Simulation summary

* BiSb3S2Se2Te2 [#8]: r2SCAN+D3(BJ) excess enthalpy over a mechanical mixture of C2/m Sb2SSeTe and C2/m Bi2SSeTe -2.112 meV atom⁻¹